## non-crystalline In–Ga–Zn oxide with [In]:[Ga]:[Zn] = 3:2:1, Ga atom (bonded to 4 O; to 5 O without the defect; 3.68 Å from the defect) at an O vacancy (charge 0; the missing O was bonded to 1 In, 1 Ga and 1 Zn; nearest metals Zn at 1.6 Å, Ga at 1.6 Å, In at 2.2 Å, Ga at 3.2 Å and Ga at 3.7 Å)
HSE06 on r²SCAN geometries results
remark: such values missed their lab check; a learned potential made the glass; the sign means little, as η is near 1
⁷¹Ga QCC (C_Q): 23.7 MHz

## amorphous In-Ga oxide (In:Ga = 1:5), Ga atom (bonded to 4 O; 3.34 Å from the defect) at an O vacancy (charge 0; the missing O was bonded to 1 In and 2 Ga; nearest metals Ga at 1.3 Å, Ga at 1.4 Å, In at 2.6 Å, Ga at 3.3 Å and In at 3.7 Å)
r2SCAN results
remark: such values missed their lab check; a learned potential made the glass
⁷¹Ga QCC (C_Q): -17.1 MHz
EFG asymmetry parameter η: 0.35